First-principles data

Crystal	Space group	Functional	Result
CaY3Ir	P21/m	DFT (r2SCAN)	electrons per atom (filled shells, Y 4d) 2.1; band centre from the Fermi level (filled shells, Y 4d) -1.64 eV; electrons per atom (filled shells, Ir 5d) 8.1; band centre from the Fermi level (filled shells, Ir 5d) -2.79 eV
tetragonal RbTl2NpF8	I-4m2, #119	r2SCAN+U	electrons per atom (filled shells, Np 6d) 1.3; band centre from the valence band top (filled shells, Np 6d) -4.14 eV; electrons per atom (filled shells, Np 5f) 3.3; band centre from the valence band top (filled shells, Np 5f) -1.75 eV; electrons per atom (filled shells, F 2p) 5.5; band centre from the valence band top (filled shells, F 2p) -2.89 eV
tetragonal La2MnRh3As4	P-4m2, #115	DFT (r2SCAN)	electrons per atom (filled shells, La 5d) 2.2; band centre from the Fermi level (filled shells, La 5d) -2.82 eV; electrons per atom (filled shells, La 4f) 0.2; band centre from the Fermi level (filled shells, La 4f) -1.86 eV; electrons per atom (filled shells, Mn 3d) 5.5; band centre from the Fermi level (filled shells, Mn 3d) -3.33 eV
LuPo	Fm-3m	r2SCAN+rVV10	electrons per atom (filled shells, Lu 5d) 2.3; band centre from the Fermi level (filled shells, Lu 5d) -3.50 eV; electrons per atom (filled shells, Lu 4f) 14; band centre from the Fermi level (filled shells, Lu 4f) -6.82 eV; electrons per atom (filled shells, Po 6p) 4.4; band centre from the Fermi level (filled shells, Po 6p) -4.87 eV
orthorhombic Sc4GaCBi	Cmcm, #63	DFT (r2SCAN)	electrons per atom (filled shells, Sc 3d) 1.8; band centre from the Fermi level (filled shells, Sc 3d) -2.30 eV; electrons per atom (filled shells, Ga 4s) 1.3; band centre from the Fermi level (filled shells, Ga 4s) -6.18 eV; electrons per atom (filled shells, Ga 4p) 2.9; band centre from the Fermi level (filled shells, Ga 4p) -1.44 eV
Sc2Ti4Ni3N3	C2/c	DFT (r2SCAN)	electrons per atom (filled shells, N 2p) 4.1; band centre from the Fermi level (filled shells, N 2p) -5.07 eV
Sn3Se3S	Cmcm	r2SCAN+rVV10	electrons per atom (filled shells, Sn 5s) 1.7; band centre from the Fermi level (filled shells, Sn 5s) -6.38 eV; electrons per atom (filled shells, Sn 5p) 1.9; electrons per atom (filled shells, Se 4p) 4.4; band centre from the Fermi level (filled shells, Se 4p) -3.25 eV; electrons per atom (filled shells, S 3p) 4.6
monoclinic WMoNiP3	C2/m, #12	DFT (r2SCAN)	electrons per atom (filled shells, P 3p) 3.5; band centre from the Fermi level (filled shells, P 3p) -4.72 eV
ZrS2	P21/m	DFT (r2SCAN)	electrons per atom (filled shells, Zr 4d) 2.6; electrons per atom (filled shells, S 3p) 4.6; band centre from the valence band top (filled shells, S 3p) -2.52 eV
tetragonal Mg6CrVO8	P4/mmm, #123	r2SCAN+U	electrons per atom (filled shells, Cr 3d) 4.5; band centre from the Fermi level (filled shells, Cr 3d) -3.40 eV; electrons per atom (filled shells, V 3d) 3.6; band centre from the Fermi level (filled shells, V 3d) -2.97 eV; electrons per atom (filled shells, O 2p) 5.4; band centre from the Fermi level (filled shells, O 2p) -6.81 eV
YSiF7	P21/c	DFT (r2SCAN)	electrons per atom (filled shells, Y 4d) 0.9; band centre from the valence band top (filled shells, Y 4d) -2.63 eV; electrons per atom (filled shells, Si 3p) 0.6; band centre from the valence band top (filled shells, Si 3p) -4.46 eV; electrons per atom (filled shells, F 2p) 5.6; band centre from the valence band top (filled shells, F 2p) -1.90 eV
La2Cu3AgGa4	P-4m2	DFT (r2SCAN)	electrons per atom (filled shells, La 5d) 2.2; band centre from the Fermi level (filled shells, La 5d) -2.23 eV; electrons per atom (filled shells, La 4f) 0.1; band centre from the Fermi level (filled shells, La 4f) -1.65 eV; electrons per atom (filled shells, Cu 3d) 9.7; band centre from the Fermi level (filled shells, Cu 3d) -3.18 eV
rhombohedral HgSn4Se8	R-3m, #166	r2SCAN+rVV10	electrons per atom (filled shells, Hg 5d) 9.9; band centre from the Fermi level (filled shells, Hg 5d) -7.41 eV; electrons per atom (filled shells, Sn 5s) 1.4; band centre from the Fermi level (filled shells, Sn 5s) -7.94 eV; electrons per atom (filled shells, Sn 5p) 2.0; electrons per atom (filled shells, Se 4p) 4.5
tetragonal Ba2RhIr3Sb4	P-4m2, #115	DFT (r2SCAN)	electrons per atom (filled shells, Ba 5p) 6.0; band centre from the Fermi level (filled shells, Ba 5p) -13.23 eV; electrons per atom (filled shells, Rh 4d) 8.5; band centre from the Fermi level (filled shells, Rh 4d) -2.44 eV; electrons per atom (filled shells, Ir 5d) 8.3; band centre from the Fermi level (filled shells, Ir 5d) -2.61 eV
LuZn3P3	P63/mmc	DFT (r2SCAN)	electrons per atom (filled shells, Lu 5d) 2.1; electrons per atom (filled shells, Lu 4f) 14; band centre from the valence band top (filled shells, Lu 4f) -5.57 eV; electrons per atom (filled shells, Zn 3d) 10; band centre from the valence band top (filled shells, Zn 3d) -7.60 eV; electrons per atom (filled shells, P 3p) 4.5
Ca3Fe2Sn7	Cmmm	DFT (r2SCAN)	electrons per atom (filled shells, Fe 3d) 6.9; band centre from the Fermi level (filled shells, Fe 3d) -2.55 eV; electrons per atom (filled shells, Sn 5s) 1.6; band centre from the Fermi level (filled shells, Sn 5s) -7.37 eV; electrons per atom (filled shells, Sn 5p) 3.0; band centre from the Fermi level (filled shells, Sn 5p) -2.75 eV
tetragonal Ca2PdPt3As4	P-4m2, #115	DFT (r2SCAN)	electrons per atom (filled shells, Pd 4d) 9.3; band centre from the Fermi level (filled shells, Pd 4d) -3.19 eV; electrons per atom (filled shells, Pt 5d) 9.0; band centre from the Fermi level (filled shells, Pt 5d) -3.84 eV; electrons per atom (filled shells, As 4s) 1.7; band centre from the Fermi level (filled shells, As 4s) -11.59 eV
hexagonal BaGaBi	P63mc, #186	r2SCAN+rVV10	electrons per atom (filled shells, Ba 5p) 5.9; band centre from the Fermi level (filled shells, Ba 5p) -14.49 eV; electrons per atom (filled shells, Ga 4s) 1.6; band centre from the Fermi level (filled shells, Ga 4s) -5.94 eV; electrons per atom (filled shells, Ga 4p) 2.2; electrons per atom (filled shells, Bi 6s) 1.7
tetragonal MgHgSi2As4	I-4, #82	DFT (r2SCAN)	electrons per atom (filled shells, Hg 5d) 9.9; band centre from the valence band top (filled shells, Hg 5d) -6.78 eV; electrons per atom (filled shells, Si 3p) 2.4; electrons per atom (filled shells, As 4s) 1.6; band centre from the valence band top (filled shells, As 4s) -10.76 eV; electrons per atom (filled shells, As 4p) 4.0
orthorhombic Cs11K3	Immm, #71	DFT (r2SCAN)	electrons per atom (filled shells, Cs 5p) 6.0; band centre from the Fermi level (filled shells, Cs 5p) -11.30 eV; electrons per atom (filled shells, K 3p) 6.0; band centre from the Fermi level (filled shells, K 3p) -16.42 eV
monoclinic C4H6S3	P21/c, #14	r2SCAN+rVV10	electrons per atom (filled shells, C 2p) 3.2; electrons per atom (filled shells, H 1s) 0.7; band centre from the valence band top (filled shells, H 1s) -5.55 eV; electrons per atom (filled shells, S 3p) 4.1; band centre from the valence band top (filled shells, S 3p) -2.57 eV
monoclinic LaAlGe2O7	P21/c, #14	DFT (r2SCAN)	electrons per atom (filled shells, La 5d) 1.1; band centre from the valence band top (filled shells, La 5d) -2.75 eV; electrons per atom (filled shells, La 4f) 0.2; band centre from the valence band top (filled shells, La 4f) -1.91 eV; electrons per atom (filled shells, Al 3p) 0.6; band centre from the valence band top (filled shells, Al 3p) -3.74 eV
rhombohedral Cs2HgNbBr6	R-3m, #166	r2SCAN+rVV10	electrons per atom (filled shells, Cs 5p) 6.0; band centre from the valence band top (filled shells, Cs 5p) -8.55 eV; electrons per atom (filled shells, Hg 5d) 10; band centre from the valence band top (filled shells, Hg 5d) -5.22 eV; electrons per atom (filled shells, Nb 4d) 3.7; electrons per atom (filled shells, Br 4p) 5.4
monoclinic Pd13In9	C2/m, #12	DFT (r2SCAN)	electrons per atom (filled shells, Pd 4d) 9.4; band centre from the Fermi level (filled shells, Pd 4d) -3.00 eV; electrons per atom (filled shells, In 5s) 1.1; band centre from the Fermi level (filled shells, In 5s) -5.99 eV; electrons per atom (filled shells, In 5p) 1.9; band centre from the Fermi level (filled shells, In 5p) -3.49 eV
C12H8Cl2N2O4S	P-1	r2SCAN+rVV10	electrons per atom (filled shells, C 2p) 2.7; band centre from the valence band top (filled shells, C 2p) -4.83 eV; electrons per atom (filled shells, H 1s) 0.6; band centre from the valence band top (filled shells, H 1s) -5.95 eV; electrons per atom (filled shells, O 2p) 4.6; band centre from the valence band top (filled shells, O 2p) -3.80 eV
hexagonal InSnSb	P63mc, #186	r2SCAN+rVV10	electrons per atom (filled shells, In 5s) 1.4; band centre from the Fermi level (filled shells, In 5s) -4.92 eV; electrons per atom (filled shells, In 5p) 1.6; electrons per atom (filled shells, Sn 5s) 1.5; band centre from the Fermi level (filled shells, Sn 5s) -7.12 eV; electrons per atom (filled shells, Sn 5p) 2.3
hexagonal ordered Ba0.5Ca0.5S	P63/mmc, #194	r2SCAN+rVV10	electrons per atom (filled shells, Ba 5p) 6.0; band centre from the valence band top (filled shells, Ba 5p) -12.01 eV; electrons per atom (filled shells, S 3p) 5.4; band centre from the valence band top (filled shells, S 3p) -1.33 eV
trigonal Y3AgIn2	P-3m1, #164	DFT (r2SCAN)	electrons per atom (filled shells, In 5p) 2.5; band centre from the Fermi level (filled shells, In 5p) -1.98 eV
Heusler Ru2HfSn	Fm-3m	DFT (r2SCAN)	electrons per atom (filled shells, Sn 5p) 2.7; band centre from the Fermi level (filled shells, Sn 5p) -4.69 eV
triclinic C32H28Ag2F2N2O4	P-1, #2	r2SCAN+rVV10	electrons per atom (filled shells, N 2p) 3.5; band centre from the valence band top (filled shells, N 2p) -4.25 eV; electrons per atom (filled shells, H 1s) 0.7; band centre from the valence band top (filled shells, H 1s) -6.07 eV; electrons per atom (filled shells, F 2p) 5.2; band centre from the valence band top (filled shells, F 2p) -6.73 eV
Y2CoPt	Amm2	DFT (r2SCAN)	electrons per atom (filled shells, Y 4d) 2.0; band centre from the Fermi level (filled shells, Y 4d) -2.29 eV; electrons per atom (filled shells, Co 3d) 7.8; band centre from the Fermi level (filled shells, Co 3d) -2.20 eV; electrons per atom (filled shells, Pt 5d) 9.0; band centre from the Fermi level (filled shells, Pt 5d) -3.81 eV
orthorhombic Ti3AlC	Cmcm, #63	DFT (r2SCAN)	electrons per atom (filled shells, Ti 3d) 2.8; band centre from the Fermi level (filled shells, Ti 3d) -1.80 eV; electrons per atom (filled shells, Al 3p) 2.6; band centre from the Fermi level (filled shells, Al 3p) -2.18 eV; electrons per atom (filled shells, C 2p) 3.4; band centre from the Fermi level (filled shells, C 2p) -3.43 eV